Calculated properties

rhombohedral Cu3Mg2SbO6 in R-3c by r2SCAN + spin-orbit coupling (remark: The undoped crystal's own electrons and holes change the coefficient by 10 μV/K or more up to 10¹⁸ per cm³ at 900 K, and the second set's often at heavier doping and lower temperature too. Those values hang on the gap, and on giving electrons and holes the same relaxation time. r2SCAN usually makes a gap too narrow. HSE06 gives these bands a gap of 2.50 eV) => ni(900 K) 5.1e+16 per cm³
orthorhombic CuAlTeS in I2_12_12_1 by HSE06 + spin-orbit coupling => ni(900 K) 1.5e+15 per cm³
InSb3S6 in P21/m by r2SCAN + spin-orbit coupling (remark: The undoped crystal's own electrons and holes change the coefficient by 10 μV/K or more up to 10¹⁸ per cm³ at 900 K, and the second set's often at heavier doping and lower temperature too. Those values hang on the gap, and on giving electrons and holes the same relaxation time. r2SCAN usually makes a gap too narrow. HSE06 gives these bands a gap of 1.72 eV) => ni(900 K) 7.8e+16 per cm³
wurtzite-stannite Cu2HgGeS4 by r2SCAN + spin-orbit coupling (remark: The undoped crystal's own electrons and holes change the coefficient by 10 μV/K or more up to 10¹⁹ per cm³ at 600 K and up to 10²⁰ at 900 K, and the second set's often at heavier doping and lower temperature too. Those values, of which some even have their sign reversed, hang on the gap, and on giving electrons and holes the same relaxation time. r2SCAN usually makes a gap too narrow. HSE06 gives these bands a gap of 1.18 eV) => ni(300 K) 6.5e+15 per cm³, ni(600 K) 6.8e+17 per cm³, ni(900 K) 4.4e+18 per cm³
orthorhombic PtSnSe in Pca2_1 by HSE06 + spin-orbit coupling => ni(600 K) 7.2e+16 per cm³, ni(900 K) 1.6e+18 per cm³
cubic ordered Hg0.25Cd0.75S in P-43m by r2SCAN + spin-orbit coupling (remark: The undoped crystal's own electrons and holes change the coefficient by 10 μV/K or more up to 10¹⁸ per cm³ at 900 K, and the second set's often at heavier doping and lower temperature too. Those values hang on the gap, and on giving electrons and holes the same relaxation time. r2SCAN usually makes a gap too narrow. HSE06 gives these bands a gap of 1.65 eV) => ni(600 K) 8.3e+14 per cm³, ni(900 K) 5.3e+16 per cm³
KC6O3NH2Cl2 in P-1 by r2SCAN + spin-orbit coupling => ni(900 K) 9e+16 per cm³
Al2SiSe in I-42d by HSE06 + spin-orbit coupling => ni(900 K) 2.6e+15 per cm³
orthorhombic BaYAgSe2S in Cmcm by r2SCAN + spin-orbit coupling => ni(900 K) 2.5e+15 per cm³
Hf2TiNi2Pd2As4 in Pm by HSE06 + spin-orbit coupling => ni(300 K) 1.4e+20 per cm³, ni(600 K) 2e+20 per cm³, ni(900 K) 3e+20 per cm³
hexagonal ZnMoN2 in P6_3mc by r2SCAN + spin-orbit coupling (remark: The undoped crystal's own electrons and holes change the coefficient by 10 μV/K or more up to 10¹⁹ per cm³ at 300 K, up to 10²⁰ at 600 K and up to 10²⁰ at 900 K, and the second set's often at heavier doping and lower temperature too. Those values, of which some even have their sign reversed, hang on the gap, and on giving electrons and holes the same relaxation time. r2SCAN usually makes a gap too narrow. HSE06 gives these bands a gap of 0.53 eV) => ni(300 K) 5.5e+18 per cm³, ni(600 K) 2.8e+19 per cm³, ni(900 K) 6.6e+19 per cm³
tetragonal Zr2Ni2GaSb in I-42d by HSE06 + spin-orbit coupling => ni(600 K) 2.1e+17 per cm³, ni(900 K) 4.3e+18 per cm³
Ba2ZnBi2 in Ibam by HSE06 + spin-orbit coupling => ni(300 K) 3.5e+19 per cm³, ni(600 K) 5.8e+19 per cm³, ni(900 K) 9.1e+19 per cm³
anti-Ruddlesden-Popper Ba4Sb2O in I4/mmm by r2SCAN + spin-orbit coupling (remark: The undoped crystal's own electrons and holes change the coefficient by 10 μV/K or more up to 10¹⁸ per cm³ at 900 K, and the second set's often at heavier doping and lower temperature too. Those values hang on the gap, and on giving electrons and holes the same relaxation time. r2SCAN usually makes a gap too narrow. HSE06 gives these bands a gap of 0.95 eV) => ni(600 K) 1.3e+16 per cm³, ni(900 K) 3.4e+17 per cm³
orthorhombic LaTe3 in Cmcm by r2SCAN + spin-orbit coupling (remark: The undoped crystal's own electrons and holes change the coefficient by 10 μV/K or more up to 10²¹ per cm³ at 300 K, up to 10²¹ at 600 K and up to 10²¹ at 900 K, and the second set's often at heavier doping and lower temperature too. Those values, of which some even have their sign reversed, hang on the overlap, and on giving electrons and holes the same relaxation time. r2SCAN can close a real gap. HSE06 gives these bands no gap) => ni(300 K) 4.1e+21 per cm³, ni(600 K) 4.1e+21 per cm³, ni(900 K) 4.1e+21 per cm³
monoclinic NiHf2S4 in Cm by HSE06 + spin-orbit coupling => ni(600 K) 2.5e+16 per cm³, ni(900 K) 8.9e+17 per cm³
monoclinic LaAgSnTe3 in P2_1/m by r2SCAN + spin-orbit coupling (remark: The undoped crystal's own electrons and holes change the coefficient by 10 μV/K or more up to 10¹⁸ per cm³ at 900 K, and the second set's often at heavier doping and lower temperature too. Those values hang on the gap, and on giving electrons and holes the same relaxation time. r2SCAN usually makes a gap too narrow. HSE06 gives these bands a gap of 1.10 eV) => ni(600 K) 6.1e+15 per cm³, ni(900 K) 3e+17 per cm³
monoclinic BaSb3 in C2/m by r2SCAN + spin-orbit coupling (remark: The undoped crystal's own electrons and holes change the coefficient by 10 μV/K or more up to 10²⁰ per cm³ at 300 K, up to 10²⁰ at 600 K and up to 10²¹ at 900 K, and the second set's often at heavier doping and lower temperature too. Those values, of which some even have their sign reversed, hang on the overlap, and on giving electrons and holes the same relaxation time. r2SCAN can close a real gap. HSE06 gives these bands no gap) => ni(300 K) 2.9e+20 per cm³, ni(600 K) 3.1e+20 per cm³, ni(900 K) 3.6e+20 per cm³
orthorhombic Sr2ZnSbP in Cmc2_1 by r2SCAN + spin-orbit coupling (remark: The undoped crystal's own electrons and holes change the coefficient by 10 μV/K or more up to 10¹⁸ per cm³ at 600 K and up to 10¹⁹ at 900 K, and the second set's often at heavier doping and lower temperature too. Those values hang on the gap, and on giving electrons and holes the same relaxation time. r2SCAN usually makes a gap too narrow. HSE06 gives these bands a gap of 0.62 eV) => ni(300 K) 1.2e+16 per cm³, ni(600 K) 1.1e+18 per cm³, ni(900 K) 6.1e+18 per cm³
orthorhombic Sr3AlAs3 in Cmce by HSE06 + spin-orbit coupling => ni(900 K) 7.8e+15 per cm³
anti-Ruddlesden–Popper Ba4As2O in I4/mmm by HSE06 + spin-orbit coupling => ni(600 K) 3.7e+14 per cm³, ni(900 K) 3.6e+16 per cm³
monoclinic Cu2HfSe3 in C2/m by r2SCAN + spin-orbit coupling (remark: The undoped crystal's own electrons and holes change the coefficient by 10 μV/K or more up to 10¹⁸ per cm³ at 600 K and up to 10¹⁹ at 900 K, and the second set's often at heavier doping and lower temperature too. Those values, of which some even have their sign reversed, hang on the gap, and on giving electrons and holes the same relaxation time. r2SCAN usually makes a gap too narrow. HSE06 gives these bands a gap of 1.21 eV) => ni(600 K) 1.3e+17 per cm³, ni(900 K) 2.6e+18 per cm³
orthorhombic Ba2Sn in Pnma by r2SCAN + spin-orbit coupling (remark: The undoped crystal's own electrons and holes change the coefficient by 10 μV/K or more up to 10¹⁹ per cm³ at 600 K and up to 10²⁰ at 900 K, and the second set's often at heavier doping and lower temperature too. Those values, of which some even have their sign reversed, hang on the gap, and on giving electrons and holes the same relaxation time. r2SCAN usually makes a gap too narrow. HSE06 gives these bands a gap of 0.38 eV) => ni(300 K) 6.2e+16 per cm³, ni(600 K) 2.3e+18 per cm³, ni(900 K) 1.4e+19 per cm³
NaPd3Si2 in Imm2 by r2SCAN + spin-orbit coupling (remark: The undoped crystal's own electrons and holes change the coefficient by 10 μV/K or more up to 10²¹ per cm³ at 300 K, up to 10²¹ at 600 K and up to 10²¹ at 900 K, and the second set's often at heavier doping and lower temperature too. Those values, of which some even have their sign reversed, hang on the overlap, and on giving electrons and holes the same relaxation time. HSE06 gives these bands no gap) => ni(300 K) 1.2e+21 per cm³, ni(600 K) 1.3e+21 per cm³, ni(900 K) 1.4e+21 per cm³
monoclinic Zn2Sn2Sb3P in C2 by HSE06 + spin-orbit coupling => ni(300 K) 7e+13 per cm³, ni(600 K) 5.9e+16 per cm³, ni(900 K) 8.5e+17 per cm³
orthorhombic Cu2ZnSiSe2S2 in Fmm2 by r2SCAN + spin-orbit coupling => ni(900 K) 3.3e+16 per cm³
La2BiN in P4/nmm by r2SCAN + spin-orbit coupling (remark: The undoped crystal's own electrons and holes change the coefficient by 10 μV/K or more up to 10²⁰ per cm³ at 300 K, up to 10²⁰ at 600 K and up to 10²¹ at 900 K, and the second set's often at heavier doping and lower temperature too. Those values, of which some even have their sign reversed, hang on the overlap, and on giving electrons and holes the same relaxation time. r2SCAN can close a real gap. HSE06 gives these bands no gap) => ni(300 K) 9.2e+19 per cm³, ni(600 K) 1.4e+20 per cm³, ni(900 K) 2e+20 per cm³
PtGeSe in Pca21 by HSE06 + spin-orbit coupling => ni(600 K) 7.7e+15 per cm³, ni(900 K) 3.3e+17 per cm³
tetragonal Zr2Ni2AlBi in I-42d by r2SCAN + spin-orbit coupling (remark: The undoped crystal's own electrons and holes change the coefficient by 10 μV/K or more up to 10¹⁹ per cm³ at 600 K and up to 10²⁰ at 900 K, and the second set's often at heavier doping and lower temperature too. Those values, of which some even have their sign reversed, hang on the gap, and on giving electrons and holes the same relaxation time. HSE06 gives these bands a gap of 0.68 eV) => ni(600 K) 5.7e+17 per cm³, ni(900 K) 1e+19 per cm³
tetragonal AgCuHgSiSe4 in I-4 by HSE06 + spin-orbit coupling => ni(600 K) 7e+15 per cm³, ni(900 K) 2.2e+17 per cm³
monoclinic SrBiCuSe3 in P2_1/m by HSE06 + spin-orbit coupling => ni(600 K) 2.1e+16 per cm³, ni(900 K) 6.7e+17 per cm³
orthorhombic NiP in Pbca by r2SCAN + spin-orbit coupling (remark: The undoped crystal's own electrons and holes change the coefficient by 10 μV/K or more up to 10²¹ per cm³ at 300 K, up to 10²¹ at 600 K and up to 10²¹ at 900 K, and the second set's often at heavier doping and lower temperature too. Those values, of which some even have their sign reversed, hang on the overlap, and on giving electrons and holes the same relaxation time. r2SCAN can close a real gap. HSE06 gives these bands no gap) => ni(300 K) 1.4e+21 per cm³, ni(600 K) 1.6e+21 per cm³, ni(900 K) 1.9e+21 per cm³